DFT results

Re2FePt (P-6m2) was studied in r²SCAN, where its formation energy equals 0.08 eV atom⁻¹.
Ti$_{2}$SeS$_{2}$ (#139) was studied in r2SCAN+rVV10, where its net magnetization equals 0.00 μB/atom.
Within r²SCAN, monoclinic SrScAlTiO6 (#7) is found to have a net magnetization of 0.00 μB/atom.
Nd2TiVO6 (C2/c) was studied in r²SCAN, where its atomic volume equals 11.9 Å3/atom.
NiSi$_{2}$S$_{5}$ (#63) (spin-paired calculation) was studied in r2SCAN+rVV10, where its formation energy equals -0.64 eV atom⁻¹.
Si$_{2}$B$_{2}$O$_{7}$ (#12) was studied in r²SCAN, where its formation energy equals -2.50 eV atom⁻¹.
Within r2SCAN+rVV10, GaSn2Sb (P3m1) is found to have a net magnetization of 0.00 μB/atom.
NiRuCl$_{6}$ (#5) was studied in r2SCAN+U+rVV10, where its formation energy equals -0.82 eV atom⁻¹.